Calculated properties

K3(PF6)2I (space group R-3c) by r2SCAN+rVV10 => magnetic moment per atom 0.0 Bohr magnetons per atom
TlRhO3 (space group R3c) by DFT-r2SCAN => cell volume per atom 12 A^3/atom